Sn2Pt2S7Se in Cm, sheet, 2 layers
functional: r²SCAN+D3(BJ)
hole mass (harmonic mean over directions): 1.208 m_e

Hf2Se3S in P-3m1
functional: rev-vdW-DF2
hole mass (harmonic mean over directions): 0.267 m_e

Bi₃SbTe₆ in Cm, no. 8, nanosheet, layer count 1
functional: r²SCAN+D4
hole mass (harmonic mean over directions): 0.524 m_e

Mg₅ZnS₂Se₃Te in Pm, no. 6
functional: PBEsol
hole mass (harmonic mean over directions): 0.501 m_e
energy of mixing from Zn6S2Se3Te and Mg6S2Se3Te in the Pm structure: 14.86 meV/atom

NaBiTiSnO₆ in R3, no. 146
functional: mBJ
hole mass (harmonic mean over directions): 1.905 m_e

alpha-ThSiO₄
functional: PBEsol
hole mass (harmonic mean over directions): 1.242 m_e

InAlN2 in Pmc21
functional: GLLB-SC
hole mass (harmonic mean over directions): 0.652 m_e

2H-SnS₂, nanosheet, 4-layer
functional: PBE+D3(BJ)
hole mass (harmonic mean over directions): 1.873 m_e

InSe in R3m, no. 160, nanosheet, layer count 1
functional: PBE+D3(BJ)
hole mass (harmonic mean over directions): 3.767 m_e

LaSi₂TaO₈ in I4̄m2, no. 119
functional: PBEsol
hole mass (harmonic mean over directions): 1.226 m_e
shear modulus (Hill average): 72.56 GPa
Young's modulus (Hill average): 193.7 GPa
elastic constant C11: 359.2 GPa
elastic constant C12: 52.79 GPa

Sn₂Ge₂Se₃S₅, nanosheet
functional: PBEsol
hole mass (harmonic mean over directions): 0.353 m_e
energy of mixing from SnGeSe4 and SnGeS4 as such sheets: -0.875 meV/atom

Al5InP2As3Sb in P1
functional: PBE
hole mass (harmonic mean over directions): 0.270 m_e
shear modulus (Hill average): 36.05 GPa
Young's modulus (Hill average): 91.20 GPa
highest zone-centre vibration of the computed cell: 404.9 cm⁻¹
energy of mixing from Al6P2As3Sb and In6P2As3Sb in the Cm structure: -2.511 meV/atom
Poisson's ratio (Hill average): 0.265

ordered In₀.₂Ga₀.₈P in R3m, no. 160
functional: LDA
hole mass (harmonic mean over directions): 0.244 m_e

ScGeBiTe₄ in R3m, no. 160, nanosheet, layer count 1
functional: r2SCAN
hole mass (harmonic mean over directions): 0.393 m_e

NbCoPb in F4̄3m, no. 216
functional: PBEsol
remark: doubtful
hole mass (harmonic mean over directions): 1.265 m_e

Si₃GeSn₂ in Imm2, no. 44
functional: PW91
remark: doubtful: the gap is so narrow that the bands may be inverted
hole mass (harmonic mean over directions): 0.103 m_e